First-principles data

PBEsol ΔSCF on r2SCAN+rVV10 geometries gives a surface O atom (bonded to 5 La; 3.3 Å below the adsorbate-free surface's top heavy atom) beside the adsorbed product of the step O-Zr(NEtMe)3* + H2O → O-Zr(NEtMe)2(OH)* + HNEtMe (earlier: Zr(NEtMe)4 binds at O-H and loses NEtMe as HNEtMe) on hydroxyl-covered hexagonal La$_{2}$O$_{3}$(0001) bearing 10.0 OH groups per square nanometer (surface coverage 0.83 nm⁻²) (remark: its lab check passed, but had no case like this; one of several forms of this termination; the surface is metastable, as it has a lower form; the product may have lower forms; a little less sure, as it converged slowly) an O 1s core-level binding energy (CLBE, from the surface's pre-adsorption vacuum level, aligned to one measured peak) of 531.90 eV.
PBEsol ΔSCF on r2SCAN+rVV10 geometries predicts that a surface O atom (bonded to H and Al, and to Al of the adsorbate; donating an H bond to O; level with the adsorbate-free surface's top heavy atom) beside intact adsorbed AlMe2Cl on AlN(10-10) surface with every topmost Al capped by one OH and every topmost N by one H (surface coverage 1.08 nm⁻²) (remark: its lab check passed, but had no case like this; the surface is metastable, as it has a lower form) has an O 1s core-level binding energy (CLBE, from the surface's pre-adsorption vacuum level, aligned to one measured peak) of 537.10 eV.
HSE06 ΔSCF on r2SCAN+rVV10 geometries gives an O atom (in O4Ru; bonded to Ru, and to 2 Ge of the surface) of reacted RuO4 (inserted into a surface bond) on Ge(100)-(2×1), with one Cl on each dimer atom (coverage 0.78 per nm²) (remark: its lab check passed, but had no case like this; other products may be lower) an O 1s core-level binding energy (CLBE, from the surface's pre-adsorption vacuum level, aligned to one measured peak) of 537.06 eV.
r2SCAN ΔSCF gives an O atom (bonded to 1 Al at 1.78 Å and 2 Hf at 2.03 to 2.15 Å; bonded to the added Al; 1.7 Å into the amorphous HfO2 from the electrode's outer plane) at Al on Ta's site (in the electrode's outer plane) in a stack of sandwich of non-crystalline HfO$_{2}$ between TaN(001) slabs (oxygen content raised by 4.8 atoms per nm²) (remark: atoms' shifts narrowly missed their lab check; one small model of the interface; the stack has a lower, rebuilt form; the oxide's binding energies are probably too high) an O 1s core-electron binding energy (CEBE) from the Fermi level, with one-line calibration to experiment of 531.07 eV.